DFT results

crystal	system	theory	remark	max. harmonic vib. freq. [cm⁻¹]
aqueous [AgCl2]⁻	linear, singlet	B3LYP-D4/C-PCM with no outer waters	-	305
Co(C$_{2}$H$_{4}$NO$_{2}$)(H$_{2}$O)$_{4}$⁺ (aq)	octahedral, quartet, ligand bound by 1 O on N and 1 carbonyl O, protonated at amide N; ligand, in any protonation state: acetohydroxamate	B3LYP-D4/C-PCM with no outer waters	-	3831
[TiO(C$_{2}$H$_{2}$O$_{3}$)(OH)$_{2}$]2- (solvent: water)	distorted trigonal bipyramidal, singlet, ligand bound by 1 alcohol O and 1 carboxyl O; ligand, in any protonation state: glycolate	B3LYP-D4/C-PCM with no outer waters	-	3822
[Sb(OH)(H$_{2}$O)$_{4}$]²⁺ in aqueous solution	distorted SPY-5, singlet	B3LYP-D4/C-PCM with no outer waters	-	3790
Fe(C$_{6}$H$_{6}$O$_{7}$)(H$_{2}$O)$_{4}$⁺ (aq)	octahedral, sextet, ligand bound by 1 alcohol O and 1 carboxyl O, protonated at carboxyl O ×2; ligand, in any protonation state: citrate	B3LYP-D4/C-PCM with no outer waters	-	3816
[In(C$_{9}$H$_{6}$NO)(H$_{2}$O)$_{4}$]²⁺ in aqueous solution	octahedral, singlet, ligand bound by 1 phenolic O and 1 ring N; ligand, in any protonation state: 8-hydroxyquinolinate	B3LYP-D4/C-PCM with no outer waters	a structure keeps a stray imaginary mode	3804
S$_{2}$O$_{3}$²⁻ anion in an aqueous medium	singlet; ligand, in any protonation state: thiosulfate	B3LYP-D4/C-PCM with no outer waters	-	1047
[Ru(C$_{3}$H$_{4}$N$_{2}$)(OH)(H$_{2}$O)$_{4}$]²⁺ in aqueous solution	octahedral, doublet, ligand bound by 1 ring N, protonated at ring N; ligand, in any protonation state: imidazole	B3LYP-D4/C-PCM with no outer waters	-	3803
[Ge(C$_{2}$H$_{4}$NO$_{2}$)$_{2}$(OH)$_{2}$] dissolved in water	octahedral, singlet, ligand bound by 2 amine N and 2 carboxyl O; ligand, in any protonation state: glycinate	B3LYP-D4/C-PCM with no outer waters	-	3800
[In(OH)$_{3}$(H$_{2}$O)$_{3}$] dissolved in water	singlet octahedral complex	B3LYP-D4/C-PCM with no outer waters	-	3831
Cu(C$_{3}$H$_{4}$N$_{2}$)(OH)(H$_{2}$O)$_{3}$⁺ (aq)	square pyramidal, doublet, ligand bound by 1 ring N, protonated at ring N; ligand, in any protonation state: imidazole	B3LYP-D4/C-PCM with no outer waters	-	3841
GaF(OH)(H$_{2}$O)$_{4}$⁺ (aq)	singlet octahedral complex	B3LYP-D4/C-PCM with no outer waters	-	3819
LaF$_{2}$(H$_{2}$O)$_{6}$⁺ (aq)	triangular dodecahedron, spin multiplicity 1	B3LYP-D4/C-PCM with no outer waters	-	3845
[Ru(SO$_{4}$)(H$_{2}$O)$_{5}$] dissolved in water	octahedral, singlet, ligand bound by 1 sulfuryl O; ligand, in any protonation state: sulfate	B3LYP-D4/C-PCM with no outer waters	a structure keeps a stray imaginary mode	3808
aqueous [MoO2(C7H5O3)(OH)(H2O)]	distorted octahedral, singlet, ligand bound by 1 carboxyl O and 1 phenolic O, protonated at carboxyl O; ligand, in any protonation state: salicylate	B3LYP-D4/C-PCM with no outer waters	-	3830
aqueous [Ru(C2O4)(H2O)4]⁺	octahedral, doublet, ligand bound by 2 carboxyl O; ligand, in any protonation state: oxalate	B3LYP-D4/C-PCM with no outer waters	-	3794